{"compound": "reactant complex (RC) for the ligand-exchange reaction InH2F + AlH3 → InH3 + AlH2F in the gas phase", "system": "singlet", "method": "r²SCAN-D4//ωB97X-D3(BJ)", "remark": "not checked against measurements", "enthalpy at 298 K with respect to the infinitely separated reactants [kJ mol⁻¹]": -101.9}
{"compound": "product complex of the gas-phase ligand exchange TiHCpCl2 + SiH4 → TiH2CpCl + SiH3Cl", "system": "singlet", "method": "r²SCAN-D4//ωB97X-D3(BJ)", "remark": "not checked against measurements", "enthalpy at 298 K with respect to the infinitely separated reactants [kJ mol⁻¹]": 43.7}
{"compound": "product complex (PC) for Ni(CH2CHCH2)2 + HI → Ni(CH2CHCH2)I + CH3CHCH2 (protolysis, gas phase)", "system": "singlet", "method": "PW6B95-D3(BJ)//ωB97X-D3(BJ)", "remark": "not checked against measurements", "enthalpy at 298 K with respect to the infinitely separated reactants [kJ mol⁻¹]": -133.5}
{"compound": "product complex of the gas-phase ligand exchange Co(Me-amd)2 + Al(CH3)3 → Co(Me-amd)(CH3) + Al(Me-amd)(CH3)2", "system": "quartet; Me-amd: N,N'-dimethylacetamidinate", "method": "PW6B95-D3(BJ)//ωB97X-D3(BJ)", "remark": "not checked against measurements", "enthalpy at 298 K with respect to the infinitely separated reactants [kJ mol⁻¹]": -161.4}
{"compound": "product complex of the gas-phase protolysis W((CH3)3CN)2(N(CH3)2)2 + CH3OH → W((CH3)3CN)2(N(CH3)2)(CH3O) + HN(CH3)2", "system": "singlet", "method": "PW6B95-D3(BJ)//ωB97X-D3(BJ)", "remark": "not checked against measurements", "enthalpy at 298 K with respect to the infinitely separated reactants [kJ mol⁻¹]": -71.4}
{"compound": "reactant-side complex on the gas-phase abstraction pathway from Ga(C2H5)3 + F to Ga(CH3CH)(C2H5)2 + HF", "system": "doublet", "method": "PW6B95-D3(BJ)//ωB97X-D3(BJ)", "remark": "not checked against measurements", "enthalpy at 298 K with respect to the infinitely separated reactants [kJ mol⁻¹]": -315.2}
{"compound": "product complex (PC) for SiF2(NH2)2 + NH3 → SiF(NH2)3 + HF (protolysis, gas phase)", "system": "singlet", "method": "r²SCAN-D4//ωB97X-D3(BJ)", "remark": "not checked against measurements", "enthalpy at 298 K with respect to the infinitely separated reactants [kJ mol⁻¹]": 44.5}
{"compound": "reactant complex of the gas-phase ligand exchange NiCp(NO) + AlCl3 → NiCl(NO) + AlCpCl2", "system": "singlet", "method": "ωB97M-V//ωB97X-D3(BJ)", "remark": "not checked against measurements; spin-contaminated", "enthalpy at 298 K with respect to the infinitely separated reactants [kJ mol⁻¹]": -52.6}
{"compound": "the product complex of the gas-phase protolysis Cu(dmap)2 + HI → Cu(dmap)I + Hdmap", "system": "doublet; Hdmap: 1-dimethylamino-2-propanol, dmap: 1-dimethylamino-2-propoxide", "method": "r²SCAN-D4//ωB97X-D3(BJ)", "remark": "not checked against measurements", "enthalpy at 298 K with respect to the infinitely separated reactants [kJ mol⁻¹]": -128.7}
{"compound": "intermediate of the gas-phase oxidative addition TaHCp2 + N2H4 → TaH(NH2)2Cp2", "system": "triplet, with both the old and the new bonds", "method": "PBE0-D3(BJ)//ωB97X-D3(BJ)", "remark": "not checked against measurements; strong spin-orbit coupling is left out", "enthalpy at 298 K with respect to the infinitely separated reactants [kJ mol⁻¹]": 67.2}
{"compound": "pre-reaction complex of the gas-phase protolysis Ti(CH3)Cl3 + H2O2 → Ti(CH3)(OOH)Cl2 + HCl", "system": "singlet", "method": "PBE0-D3(BJ)//ωB97X-D3(BJ)", "remark": "not checked against measurements", "enthalpy at 298 K with respect to the infinitely separated reactants [kJ mol⁻¹]": -36.3}
{"compound": "post-reactive complex for WH2Cl4 + SiH4 → WH3Cl3 + SiH3Cl (ligand exchange, gas phase)", "system": "singlet", "method": "PW6B95-D3(BJ)//ωB97X-D3(BJ) (ωB97X-V for some structures)", "remark": "not checked against measurements", "enthalpy at 298 K with respect to the infinitely separated reactants [kJ mol⁻¹]": -51.4}
{"compound": "intermediate of the gas-phase ligand exchange Cu(acac)2 + Al(C2H5)3 → Cu(C2H5)(acac) + Al(C2H5)2(acac)", "system": "doublet, with both the old and the new bonds; acac: acetylacetonate", "method": "r²SCAN-D4//ωB97X-D3(BJ)", "remark": "not checked against measurements", "enthalpy at 298 K with respect to the infinitely separated reactants [kJ mol⁻¹]": -93.2}
{"compound": "reactant complex (RC) for the ligand-exchange reaction W(CH3)6 + AlCl3 → W(CH3)5Cl + Al(CH3)Cl2 in the gas phase", "system": "singlet", "method": "ωB97M-V//ωB97X-D3(BJ)", "remark": "not checked against measurements", "enthalpy at 298 K with respect to the infinitely separated reactants [kJ mol⁻¹]": -52.5}
{"compound": "product complex of the gas-phase silylation Ni(Me-amd)2 + SiH4 → Ni(Me-amd)(SiH3) + HMe-amd", "system": "singlet; HMe-amd: N,N'-dimethylacetamidine, Me-amd: N,N'-dimethylacetamidinate", "method": "ωB97M-V//ωB97X-D3(BJ)", "remark": "not checked against measurements", "enthalpy at 298 K with respect to the infinitely separated reactants [kJ mol⁻¹]": -40.2}
{"compound": "the reactant complex of the gas-phase protolysis Al(N(CH3)2)3 + CH3SH → Al(N(CH3)2)2(CH3S) + HN(CH3)2", "system": "singlet", "method": "r²SCAN-D4//ωB97X-D3(BJ)", "remark": "not checked against measurements", "enthalpy at 298 K with respect to the infinitely separated reactants [kJ mol⁻¹]": -46.3}
{"compound": "pre-reaction complex of the gas-phase protolysis W(OH)Br4 + H2O → W(OH)2Br3 + HBr", "system": "doublet", "method": "PBE0-D3(BJ)//ωB97X-D3(BJ)", "remark": "not checked against measurements; strong spin-orbit coupling is left out", "enthalpy at 298 K with respect to the infinitely separated reactants [kJ mol⁻¹]": -62.3}
{"compound": "entrance-channel complex for gas-phase formation of Ti(SiHBrCl)Br3 from TiBr4 and SiHCl by insertion", "system": "singlet", "method": "PBE0-D3(BJ)//ωB97X-D3(BJ)", "remark": "not checked against measurements", "enthalpy at 298 K with respect to the infinitely separated reactants [kJ mol⁻¹]": -78.5}
{"compound": "reactant complex (RC) for the ligand-exchange reaction TaH(CH3O)4 + BH3 → TaH2(CH3O)3 + BH2OCH3 in the gas phase", "system": "singlet", "method": "ωB97M-V//ωB97X-D3(BJ)", "remark": "not checked against measurements", "enthalpy at 298 K with respect to the infinitely separated reactants [kJ mol⁻¹]": -158.0}
{"compound": "reactant complex (RC) for the ligand-exchange reaction WH3Br2 + AlH3 → WH4Br + AlH2Br in the gas phase", "system": "doublet", "method": "ωB97M-V//ωB97X-D3(BJ)", "remark": "not checked against measurements; strong spin-orbit coupling is left out", "enthalpy at 298 K with respect to the infinitely separated reactants [kJ mol⁻¹]": -152.7}
{"compound": "reactant complex of the gas-phase silylation Hf(N(CH3)2)3Cp + SiH4 → Hf(N(CH3)2)2(SiH3)Cp + HN(CH3)2", "system": "singlet", "method": "PW6B95-D3(BJ)//ωB97X-D3(BJ)", "remark": "not checked against measurements", "enthalpy at 298 K with respect to the infinitely separated reactants [kJ mol⁻¹]": -7.3}
{"compound": "the reactant complex of the gas-phase oxidative addition CoH(PF3)3 + CH3CH2I → CoH(C2H5)I(PF3)3", "system": "singlet", "method": "r²SCAN-D4//ωB97X-D3(BJ)", "remark": "not checked against measurements", "enthalpy at 298 K with respect to the infinitely separated reactants [kJ mol⁻¹]": -113.2}
{"compound": "product complex of the gas-phase protolysis W((CH3)3CN)2(N(CH3)2)2 + N2H4 → W((CH3)3CN)2(N(CH3)2)(NH2NH) + HN(CH3)2", "system": "singlet", "method": "r²SCAN-D4//ωB97X-D3(BJ)", "remark": "not checked against measurements", "enthalpy at 298 K with respect to the infinitely separated reactants [kJ mol⁻¹]": -37.7}